At the r2SCAN with half a core hole level, an O atom (neighbours Ga at 1.85 Å (which has 4 O), Ga at 1.88 Å (4 O), Ga at 2.00 Å (5 O)) in amorphous In-Ga-Zn oxide (In:Ga:Zn = 2:3:1) (defect-free, quenched sample 6, 1 eV broadening, energy scale calibrated to ZnO's measured peak) (remark: not checked against measurements; a learned potential made the glass) shows a peak cross-section of the O K-edge absorption (the only peak) of 1.26 Mb.